DFT results

* non-crystalline In–Ga–Zn oxide with [In]:[Ga]:[Zn] = 2:1:2, O atom (of a hydroxyl; neighbours In at 2.12 Å (which has 6 O), Zn at 2.15 Å (5 O), In at 2.34 Å (6 O); H at 1.005 Å; 1.0 Å from the defect) at interstitial H (charge +1; as a hydroxyl; nearest metals In at 2.5 Å, In at 2.7 Å, In at 2.8 Å, Zn at 2.8 Å and In at 2.9 Å): r2SCAN with a full core hole (remark: such values missed their lab check; a learned potential made the glass; includes a lasting rearrangement of the glass) oxygen K-edge absorption threshold shift ΔE relative to the same atom in the absence of the defect 1.60 eV, O K-edge XAS spectral centroid relative to that of the same atom in the absence of the defect 1.45 eV
* non-crystalline In–Ga–Zn oxide with [In]:[Ga]:[Zn] = 1:2:1, O atom (neighbours Ga at 1.86 Å (which has 5 O), Zn at 1.88 Å (4 O), In at 2.20 Å (5 O); 3.08 Å from the defect) at an O vacancy (charge 0; the missing O was bonded to 3 In; nearest metals In at 1.8 Å, In at 2.0 Å, In at 2.6 Å, Ga at 3.4 Å and Ga at 4.0 Å): r2SCAN with half a core hole (remark: such values missed their lab check; a learned potential made the glass; includes a lasting rearrangement of the glass) oxygen K-edge absorption threshold shift ΔE relative to the same atom in the absence of the defect -0.32 eV, O K-edge XAS spectral centroid relative to that of the same atom in the absence of the defect -0.01 eV
* amorphous InGaZnO4 (cooled at 3 K/ps), O atom (of a hydroxyl; neighbours In at 2.19 Å (which has 6 O), In at 2.20 Å (5 O), In at 2.29 Å (5 O); H at 0.997 Å; 1.0 Å from the defect) at interstitial H (charge +1; as a hydroxyl; nearest metals In at 2.5 Å, In at 2.7 Å, In at 2.7 Å, Zn at 2.7 Å and Ga at 2.7 Å): r2SCAN with a full core hole (remark: such values missed their lab check; a learned potential made the glass) oxygen K-edge absorption threshold shift ΔE relative to the same atom in the absence of the defect 2.13 eV, O K-edge XAS spectral centroid relative to that of the same atom in the absence of the defect 0.89 eV
* non-crystalline In–Ga–Zn oxide with [In]:[Ga]:[Zn] = 1:3:6, O atom (neighbours Zn at 1.82 Å (which has 4 O), Zn at 1.89 Å (4 O), Zn at 1.91 Å (4 O); 2.63 Å from the defect) at an O vacancy (charge +2; the missing O was bonded to 1 Ga and 2 Zn; nearest metals Zn at 1.9 Å, Ga at 2.4 Å, Zn at 2.5 Å, Ga at 2.8 Å and Zn at 3.6 Å): r2SCAN with a full core hole (remark: such values missed their lab check; a learned potential made the glass) oxygen K-edge absorption threshold shift ΔE relative to the same atom in the absence of the defect -1.11 eV, O K-edge XAS spectral centroid relative to that of the same atom in the absence of the defect 0.26 eV
* am-Ga<sub>2</sub>O<sub>3</sub>, O atom (of a hydroxyl; neighbours Ga at 1.90 Å (which has 5 O), Ga at 2.01 Å (6 O); H at 0.969 Å; 0.97 Å from the defect) at interstitial H (charge +1; as a hydroxyl; nearest metals Ga at 2.3 Å, Ga at 2.6 Å, Ga at 2.7 Å, Ga at 2.8 Å and Ga at 2.9 Å): r2SCAN with a full core hole (remark: such values missed their lab check; a learned potential made the glass; includes a lasting rearrangement of the glass) oxygen K-edge absorption threshold shift ΔE relative to the same atom in the absence of the defect 1.48 eV, O K-edge XAS spectral centroid relative to that of the same atom in the absence of the defect 0.57 eV
* amorphous indium gallium oxide with an atomic In:Ga ratio of 1:1, O atom (neighbours In at 2.14 Å (which has 5 O), In at 2.19 Å (6 O), In at 2.23 Å (6 O), In at 2.26 Å (6 O); 2.36 Å from the defect) at an O vacancy (charge +2; the missing O was bonded to 2 In and 1 Ga; nearest metals In at 2.1 Å, Ga at 2.5 Å, In at 2.6 Å, In at 3.2 Å and In at 3.3 Å): r2SCAN with a full core hole (remark: such values missed their lab check; a learned potential made the glass; includes a lasting rearrangement of the glass) oxygen K-edge absorption threshold shift ΔE relative to the same atom in the absence of the defect 0.14 eV, O K-edge XAS spectral centroid relative to that of the same atom in the absence of the defect -0.16 eV
* non-crystalline In–Ga–Zn oxide with [In]:[Ga]:[Zn] = 2:1:1, O atom (neighbours Ga at 1.84 Å (which has 4 O), Zn at 2.01 Å (4 O), In at 2.10 Å (5 O); 2.46 Å from the defect) at an O vacancy (charge +2; the missing O was bonded to 2 In and 1 Zn; nearest metals In at 2.2 Å, Zn at 2.4 Å, In at 2.4 Å, In at 3.1 Å and Zn at 3.2 Å): r2SCAN with a full core hole (remark: such values missed their lab check; a learned potential made the glass) oxygen K-edge absorption threshold shift ΔE relative to the same atom in the absence of the defect -0.27 eV, O K-edge XAS spectral centroid relative to that of the same atom in the absence of the defect -0.20 eV
* amorphous In-Ga-Zn oxide (In:Ga:Zn = 4:2:3), O atom (neighbours Ga at 1.89 Å (which has 4 O), Ga at 2.11 Å (5 O), In at 2.16 Å (5 O), Zn at 2.17 Å (4 O); 1.68 Å from the defect) at an O vacancy (charge +2; the missing O was bonded to 1 In, 1 Ga and 1 Zn; nearest metals Zn at 2.0 Å, Ga at 2.5 Å, In at 2.5 Å, Zn at 3.2 Å and Ga at 3.6 Å): r2SCAN with half a core hole (remark: such values missed their lab check; a learned potential made the glass) oxygen K-edge absorption threshold shift ΔE relative to the same atom in the absence of the defect 0.17 eV, O K-edge XAS spectral centroid relative to that of the same atom in the absence of the defect -0.06 eV
* non-crystalline In–Ga–Zn oxide with [In]:[Ga]:[Zn] = 5:1:6, O atom (neighbours Ga at 1.85 Å (which has 4 O), Zn at 2.03 Å (4 O), In at 2.12 Å (5 O); 3.22 Å from the defect) at an O vacancy (charge 0; the missing O was bonded to 3 In; nearest metals In at 1.3 Å, In at 2.2 Å, In at 3.0 Å, Zn at 3.3 Å and In at 3.3 Å): r2SCAN with a full core hole (remark: such values missed their lab check; a learned potential made the glass; includes a lasting rearrangement of the glass) oxygen K-edge absorption threshold shift ΔE relative to the same atom in the absence of the defect -0.46 eV, O K-edge XAS spectral centroid relative to that of the same atom in the absence of the defect 0.23 eV
* amorphous In-Zn oxide (In:Zn = 1:3), O atom (of a hydroxyl; neighbours Zn at 1.94 Å (which has 4 O), Zn at 1.97 Å (4 O), Zn at 2.09 Å (4 O); H at 1.015 Å; 1.02 Å from the defect) at interstitial H (charge +1; as a hydroxyl; nearest metals Zn at 2.4 Å, Zn at 2.5 Å, Zn at 2.5 Å, Zn at 2.5 Å and In at 2.6 Å): r2SCAN with half a core hole (remark: such values missed their lab check; a learned potential made the glass) oxygen K-edge absorption threshold shift ΔE relative to the same atom in the absence of the defect 1.98 eV, O K-edge XAS spectral centroid relative to that of the same atom in the absence of the defect 1.64 eV
* am-In<sub>2</sub>O<sub>3</sub>, O atom (of a hydroxyl; neighbours In at 2.20 Å (which has 5 O), In at 2.21 Å (5 O), In at 2.62 Å (6 O); H at 0.995 Å; 1.0 Å from the defect) at interstitial H (charge +1; as a hydroxyl; nearest metals In at 2.6 Å, In at 2.7 Å, In at 2.8 Å, In at 2.9 Å and In at 3.1 Å): r2SCAN with a full core hole (remark: such values missed their lab check; a learned potential made the glass) oxygen K-edge absorption threshold shift ΔE relative to the same atom in the absence of the defect 2.15 eV, O K-edge XAS spectral centroid relative to that of the same atom in the absence of the defect 1.10 eV
* non-crystalline In–Ga–Zn oxide with [In]:[Ga]:[Zn] = 5:1:3, O atom (neighbours Ga at 1.86 Å (which has 4 O), In at 2.10 Å (5 O), In at 2.27 Å (6 O); 2.73 Å from the defect) at an O vacancy (charge +2; the missing O was bonded to 1 In, 1 Ga and 2 Zn; nearest metals Zn at 2.0 Å, Zn at 2.3 Å, In at 2.6 Å, Ga at 2.9 Å and Ga at 3.2 Å): r2SCAN with a full core hole (remark: such values missed their lab check; a learned potential made the glass; includes a lasting rearrangement of the glass) oxygen K-edge absorption threshold shift ΔE relative to the same atom in the absence of the defect -0.61 eV, O K-edge XAS spectral centroid relative to that of the same atom in the absence of the defect -0.20 eV